When Se2O (C2) is calculated with HSE06+D3, the average distance from the O site to its 2 nearest neighbors is 1.843 Å.

We ran r²SCAN+D3(BJ) on PO₂ (C2) and found that its average distance from the O site to its 2 nearest neighbors is 1.607 Å.

We ran DFT-PBEsol on InGaOSe2 (Cc) and found that its average distance from the O site to its 2 nearest neighbors is 1.894 Å.